Simulation summary

- non-crystalline Al2O3 with 7.2 surface OH groups per square nanometer, reaction [C5H7O2]* + MoO2Cl2 → Cl* + [C5H7O2]MoO2Cl* at a full inhibitor layer of acetylacetone (enol) (bound by Hacac + OH* → C5H7O2* + H2O; 3.6 per nm²), surface cell area 1.11 nm²: rev-vdW-DF2//r2SCAN+rVV10 (remark: not checked against measurements; from a constrained structure, not a true saddle; one patch of a glass that a learned potential made; the slab has a lower form) transition-state energy (relative to the separated reactants) 0.97 eV, activation barrier (from the adsorbed state) 1.32 eV
- aqueous cleavage of the Sn-O bond of Sn(OH)3-OZn(OH)(H2O)2 (a cluster model of an oxide of In, Ga, Zn or Sn, such as IGZO or ITO) by HF2⁻, microsolvated by 3 extra waters, 1 mol/L etchant, metal binds the entering ligand first: ωB97M-V/SMD//B3LYP-D4 (remark: this method missed its lab check; includes the metal's uptake of water; the metal may hold too few waters; forms with a further bridge, which can be much lower, were left out) Gibbs energy of the reactant complex relative to the separated reactants (25 °C) -74.3 kJ/mol, Gibbs energy of the first transition state relative to the separated reactants (Sn-F forms, 25 °C) -62.7 kJ/mol, Gibbs energy of the first intermediate relative to the separated reactants (with the bond whole and a new group other than water on the metal, 25 °C) -119.2 kJ/mol, Gibbs energy of the second intermediate relative to the separated reactants (with the bond whole and a new group other than water on the metal, 25 °C) -77.5 kJ/mol, Gibbs energy of the third transition state relative to the separated reactants (Sn-O breaks, 25 °C) -69.7 kJ/mol, Gibbs energy of the product complex relative to the separated reactants (25 °C) -117.7 kJ/mol
- AlCl3 adsorbate on the Al/Ir-terminated IrAl(110) facet: detailed balance with unit sticking on r2SCAN+rVV10//rev-vdW-DF2 (remark: the same calculation in rev-vdW-DF2 missed its lab check on binding energies) log10 of the desorption rate constant in s⁻¹ (200 °C) -7.0, log10 of the desorption rate constant in s⁻¹ (300 °C) -2.9, log10 of the desorption rate constant in s⁻¹ (400 °C) -0.1
- second transition state for NH3-assisted hydrolysis of the Si–N bond in the silicon nitride cluster model Si(NH2)3-N(SiH3)2 in aqueous solution, 3 further explicit waters, etchant at 1 mol/L, associative path; at this point: H transfer: B3LYP-D4/C-PCM Si-N distance (bond to the leaving group) 1.793 Å, magnitude of the imaginary frequency 1044 cm-1
- Ru(0001), with a quarter layer of O in hcp hollows (2×2), reacted AlMe3 (split into C2H6Al (on O and Ru) and CH3 (on Ru)), coverage 0.99 per nm²: r2SCAN on r2SCAN+rVV10 geometries (remark: other products may be lower) work function with the adsorbate 4.52 eV
- diamond cubic Si [Fd-3m], interstitial As atom (As_i), total spin moment of 0 μB in the +3 charge state and 1 μB in the +2 charge state: DD-r2SCAN (remark: the same atoms are lower as another defect; it has rearranged away from the named sites; one charge is never the lowest (negative U); such values missed their lab check) relaxation energy (charge +3, from the geometry of charge +2) 0.96 eV, relaxation energy (charge +2, from the geometry of charge +3) 0.04 eV
- amorphous 1:3:2 indium-gallium-zinc oxide, In atom (neighbours O at 2.11, 2.14, 2.14, 2.16 and 2.35 Å; nearest metal Ga at 2.97 Å; 2.27 Å from the defect) at an O vacancy (charge +2; the missing O was bonded to 1 In, 1 Ga and 1 Zn; nearest metals Zn at 1.7 Å, Ga at 2.0 Å, In at 2.3 Å, Ga at 2.6 Å and Ga at 2.8 Å): r2SCAN ΔSCF (remark: not checked against measurements; a learned potential made the glass; without the cell's charged background, about 0.2 eV higher per unit of positive charge) core-level In 3d binding-energy shift (relative to its element's mean in the defect-free film) 0.81 eV
- Cl adatom on Rh(111) precovered with 15.9 Si atoms per nm², supercell area of 1.01 nm²: optB88-vdW//rev-vdW-DF2 (remark: the same calculation in rev-vdW-DF2 missed its lab check on clean surfaces) adsorption energy (negative if bound) -2.79 eV, change in adsorption energy from the clean surface (positive if weaker) 0.72 eV